First-principles data

At the ωB97M-V/SMD//B3LYP-D4 with no outer waters level, [WO2(C2H5O2)(OH)(H2O)] in aqueous solution (distorted octahedral, singlet, ligand bound by 1 alcohol O and 1 alcohol OH, protonated at coordinated alcohol O; ligand, in any protonation state: ethylene glycol) shows a W partial atomic charge (IAO) of 2.04 e, an intrinsic atomic orbital charge on the ethylene glycol ligand of -0.27 e, an intrinsic atomic orbital (IAO) charge of the aqua ligand of 0.13 e, a q_IAO(OH ligand) of -0.43 e, an avg. O(oxo) IAO charge of -0.73 e and an intrinsic atomic orbital (IAO) charge of the most positive hydrogen of 0.432 e.